Simulation summary

compound & system & method & remark & binding energy (positive if bound) relative to interstitial H 8.2 Å into the Si (Fermi level at the VBM of Si) [eV] & binding energy (positive if bound) relative to interstitial H 8.2 Å into the Si (Fermi level at mid-gap of Si) [eV] & binding energy (positive if bound) relative to interstitial H 8.2 Å into the Si (Fermi level at the CBM of Si) [eV] \\
\hline
Si dangling bond (backed by two Si and one O) with added H near the interface of SiO2 on Si(001) under 1.5% biaxial tension & 0.8 Å into the Si from interface 2 & r2SCAN & one site in one model; a lower structure may be missing; the same calculation in HSE06 missed its lab check & 1.96 & 2.39 & 2.55 \\